First-principles data

Task: estimate the r2SCAN+rVV10 result for rhombohedral Cs3Y3PuSe8 (space group R-3m).
Answer: E_above_hull 24 meV/atom, cohesion energy 4.66 eV atom⁻¹, calculated density 5.02 g/cc and formation energy with SOC -1.955 eV atom⁻¹

Task: estimate the r2SCAN result for LaAu3In (space group Cmcm).
Answer: B_0 83 GPa

Q: What does r2SCAN with spin–orbit coupling give for trigonal RbKPb2Sb2 (space group P3m1)?
A: The band gap E_g including spin-orbit coupling (r2SCAN) is 0.23 eV.

Q: What does r2SCAN give for the 151Eu Mössbauer spectrum of LiEu4(CN2)3I3 (space group P63/mmc)?
A: The ⟨δ⟩ relative to EuF3 is -12.8 mm/s.

Task: estimate the r2SCAN result for HfTi2IrAu2Al3 (space group Amm2).
Answer: ε_2 at 0.5 eV excluding the intraband (Drude) term 39, ε_2 at 0.75 eV excluding the intraband (Drude) term 33, ε_2 at 1 eV excluding the intraband (Drude) term 39, ε_2 at 1.25 eV excluding the intraband (Drude) term 32, ε_2 at 1.5 eV excluding the intraband (Drude) term 29 and ε_2 at 2 eV excluding the intraband (Drude) term 22

Q: What does r2SCAN give for Mg6ZnSn (space group P4/mmm)?
A: The reflectance dip wavelength is 610 nm and the reflectance at the dip is 76 %.

Q: What does HSE06 give for monoclinic KNa2PO2S2 (space group C2)?
A: The theoretical energy band gap is 4.63 eV.

Task: estimate the r2SCAN+U result for monoclinic Ca2CoScO6 (space group P21/c).
Answer: calculated density 4.17 g/cc

Task: estimate the r2SCAN+rVV10 result for monoclinic C20H10F8N2 (space group P21).
Answer: avg. Bader vol. (C) 9.0 Å³, avg. Bader vol. (H) 5.6 Å³, avg. Bader vol. (N) 14.9 Å³ and avg. Bader vol. (F) 15.1 Å³

Q: What does r2SCAN give for cubic ScGe3 (space group Pm-3m)?
A: The avg. Bader charge (Sc) is 1.52 e and the avg. Bader charge (Ge) is -0.51 e.

Task: estimate the r2SCAN+U result for Li2Ni2PtO6 (space group C2/m).
Answer: m*_DOS (electrons) 2.1 m_0, effective density of states in the conduction band at 300 K 7.9e+19 per cm³, gap to the next-higher conduction band in the same spin channel 0.52 eV, effective mass of holes 2.3 m_0, hole density-of-states effective mass 2.5 m_0 and effective density of states in the valence band at 300 K 1e+20 per cm³

Task: estimate the r2SCAN result for monoclinic Ca2Ga3Al2 (space group C2/m).
Answer: elastic tensor component C46 -5.1 GPa